crystal & symmetry & case & functional & remark & result & measured \\
\hline
Zn3CrO6 & P-1 & - & r2SCAN+rVV10 & - & crystallographic density D$_{x}$ 5.04 g/cm3; energy relative to competing phases 51 meV atom⁻¹; cohesive energy (E$_{coh}$) 4.29 eV/atom & - \\
Sc3Ag4 & I4/mmm & - & r2SCAN & - & computed band gap 0.0 eV & - \\
RbKSn$_{2}$O$_{3}$ & R$\bar{3}$m, no. 166 & - & r2SCAN+rVV10 & - & mean atomic volume 22 Å3/atom & - \\
NiBe$_{2}$ & Fddd, no. 70 & - & r2SCAN & - & crystallographic density D$_{x}$ 5.00 g/cm3; energy relative to competing phases 19 meV atom⁻¹; cohesive energy (E$_{coh}$) 4.41 eV/atom; DOS at E$_{F}$ 0.24 per eV per atom & - \\
M-type GdTaO$_{4}$ & - & - & r2SCAN & - & fully quasi-harmonic mean linear thermal expansivity at T = 300 K computed with r2SCAN 8.9 ×10⁻⁶ K⁻¹; absolute ratio of negative- to positive-Grüneisen mode contributions to thermal expansion at 300 K, calculated with r²SCAN 0.00 % & - \\
Sr3CoN3 & P63/m & - & r2SCAN & - & modulus of rigidity 37 GPa; Young's modulus 93 GPa & - \\
Li4ZnTeO6 & C2 & - & r2SCAN & - & mean atomic volume 9 Å3/atom & - \\
cubic perovskite LaAlO$_{3}$ & - & - & r2SCAN & - & crystallographic density D$_{x}$ 6.54 g/cm3; energy relative to competing phases -67 meV atom⁻¹; cohesive energy (E$_{coh}$) 6.82 eV/atom & LaAlO3 (pseudocubic perovskite, R-3c): density 6.51 g/cm³ (single crystal, 298 K) \\
BaTi2O5 & C2 & gap: HSE06, wavelength: 589, thickness: 500 & an independent-particle absorption spectrum (r2SCAN+rVV10, shifted to HSE06's gap) & - & computed offset of the absorption edge above E$_{g}$ 0.76 eV; index of refraction at 589 nm 2.23; birefringence at 589 nm 0.010 & - \\
Ag$_{2}$HgGeSe$_{4}$ & Pmn2$_{1}$, no. 31 & - & HSE06 & - & net spin moment 0.0 μB per atom & - \\
Sn$_{3}$Te$_{4}$ & R$\bar{3}$m, no. 166 & temperature: 300 & Boltzmann equation in PET-MAD, on a structure that the potential relaxed and DFT didn't & - & average fractional linewidth Γ/ω at T = 300 K from the phonon BTE with an ML potential 1.79 %; ratio of coherences' conductivity κ$_{C}$ to total lattice thermal conductivity at 300 K (Boltzmann equation, machine-learned force field) 4.35 %; MLIP-BTE ratio of four-phonon to total scattering for heat-conducting modes at T = 300 K 7.0 %; phonon mean free path at which the normalized cumulative κ$_{L}$ reaches 0.5 (BTE with an MLFF, T = 300 K) 28.0 nm & - \\
Ba$_{2}$SmInSe$_{5}$ & Cmc2$_{1}$, no. 36 & - & HSE06 with spin-orbit coupling where it matters, over all directions & without spin-orbit coupling & electron band mass 0.26 m_0 & - \\